First-principles data

[RPBE ΔSCF on r2SCAN+rVV10 geometries] Ir(111) (clean surface), surface Ir atom (bonded to H and 9 Ir, and to Si of the adsorbate; 0.2 Å above the adsorbate-free surface's top heavy atom; one of 3 alike) beside reacted SiH4 (split into SiH (on Ir) and 3 × H (on Ir)), coverage 0.98 per nm² (remark: its lab check passed, but had no case like this; other products may be lower): Ir 4f7/2 core-electron binding energy (CEBE) from EF on a scale anchored to one measured line = 60.77 eV, Ir 4f7/2 core-level shift with respect to the substrate line = -0.04 eV